Computed values

We ran GGA-PBE on the (010) TiRuO4 surface [Cmmm, #65] (film thickness 10.0 Å) and found that its workfunction is 5.68 eV. When Mg4Ge2SnSiN8 [P1] is calculated with PET-MAD-S 1.6 (machine-learned potential), the K0 is 152 GPa.